First-principles data

* Ba5W4O15 [R-3m]: r2SCAN+rVV10 B_0 104 GPa
* calcite-type chromium borate: r2SCAN B_0 215 GPa
* CaPbBi2Mn4Al2O16 [Pm, monoclinic]: r2SCAN+U+rVV10 B_0 129 GPa
* Co2HfGe [Pnma]: r2SCAN B_0 159 GPa
* ZnMn12Al7Si11O44(AsO4) [P1, triclinic]: r2SCAN+U B_0 171 GPa
* Hf3ZnC2 [P63/mmc, hexagonal]: r2SCAN B_0 154 GPa
* LiSr7Ir16O48 [P31m, trigonal]: r2SCAN B_0 91 GPa
* LaInSe [P4/nmm]: r2SCAN+rVV10 B_0 58 GPa
* CuAlGeSiP4 [I-4, tetragonal]: r2SCAN B_0 97 GPa
* Lu15TaW7TcO48 [P1, triclinic]: r2SCAN B_0 178 GPa
* BaSrAs2 [P-62m, hexagonal]: r2SCAN B_0 39 GPa
* Zn2SnSiN4 [Pmn21, orthorhombic]: r2SCAN B_0 181 GPa